Simulation summary

VMnCo<sub>4</sub>Ga<sub>2</sub> (R-3m), +3% biaxial strain in (0001), no Poisson relaxation by GGA-PBEsol → net magnetic moment 0.8 μB per atom
MnSe (P-3m1), biaxially strained by +1% in the (0001) plane by HSE → net magnetic moment 0.0 μB per atom
VCrPt<sub>6</sub> (P-6m2) by HSE → net magnetic moment 0.5 μB per atom
Hf<sub>2</sub>CuCo<sub>3</sub> (P6<sub>3</sub>/mmc) by HSE → net magnetic moment 0.6 μB per atom
Nb5CrN6 (C2/m) by HSEsol (remark: not the ground state) → net magnetic moment 0.3 μB per atom
FeAg3C6N6 (P-31m) by HSE → net magnetic moment 0.1 μB per atom
TaIrCo<sub>4</sub> (F-43m), +1.5% biaxial strain in (001), no Poisson relaxation by HISS → net magnetic moment 1.3 μB per atom
YUO<sub>4</sub> (I4<sub>1</sub>/amd) by GGA-PBEsol → net magnetic moment 0.2 μB per atom
brucite-type H<sub>2</sub>FeO<sub>2</sub> by HSE → net magnetic moment 0.8 μB per atom
ZrV<sub>2</sub>Te<sub>4</sub> (Cm) by GGA-PBEsol → net magnetic moment 0.0 μB per atom
MnPt<sub>5</sub>Co<sub>6</sub> (Cmmm) by r²SCAN → net magnetic moment 1.4 μB per atom
Ni2In-type MnFeGe (P63/mmc) by LAK → net magnetic moment 2.1 μB per atom